Computed values

| Compound | Symmetry | Theory | Result |
|---|---|---|---|
| intermetallic LaMgAg4 | F-43m | r2SCAN | nearest-neighbour Ag–Ag distance 2.80 Å; NN La–Ag separation 3.31 Å; NN Mg–Ag separation 3.31 Å |
| CsNaHgS2 | Cmme | r2SCAN+rVV10 shifted to the HSE06 gap | refractive index along the a axis at 589 nm 2.03; refractive index at 589 nm for light polarized along b 2.24; n (E ∥ c, λ = 589 nm) 2.21 |
| Zr2Cu2Zn15 | R-3m | r2SCAN | CIELAB lightness 76; a* 3; CIELAB b* (+ yellow, − blue) 1; C* (CIELAB color) 3 |
| yttrium gold tin telluride (YAuSnTe3) | P21/m | r2SCAN+rVV10 | NN Au–Te separation 2.74 Å; NN Y–Te separation 3.04 Å; NN Sn–Te separation 3.20 Å |
| C12H24B2F8Na5NdO21 | R32 | r2SCAN+rVV10 | CBM effective mass 16.00 m0 |
| ordered Ag3In0.2Al0.8 | P4/mmm | r2SCAN | ΔE_f -0.02 eV/atom |
| Ba2AcNbO6 | R-3 | r2SCAN | number of 4d electrons per niobium atom in filled states 2.6; VBM-referenced center of mass of the occupied Nb 4d partial DOS -2.99 eV; number of 2p electrons per oxygen atom in filled states 5.0; VBM-referenced center of mass of the occupied O 2p partial DOS -1.49 eV |
| potassium manganese chloride (KMnCl3) | P4/mbm | r2SCAN+U | number of 3p electrons per potassium atom in filled states 6.0; VBM-referenced center of mass of the occupied K 3p partial DOS -11.77 eV; number of 3d electrons per manganese atom in filled states 5.2; VBM-referenced center of mass of the occupied Mn 3d partial DOS -2.41 eV; number of 3p electrons per chlorine atom in filled states 5.7; VBM-referenced center of mass of the occupied Cl 3p partial DOS -1.73 eV |